Computed values

| formula | symmetry | method | result |
|---|---|---|---|
| LiBiUS4 | Imma, No. 74 | r2SCAN+rVV10 | nearest neighbours (Li–S) 2.56 Å; nearest neighbours (U–S) 2.68 Å; nearest neighbours (Bi–S) 2.81 Å |
| Ba4ScNb3O12 | Im-3m, No. 229 | DFT (r2SCAN) | nearest neighbours (Nb–O) 2.00 Å; nearest neighbours (Sc–O) 2.11 Å; nearest neighbours (Ba–O) 2.91 Å |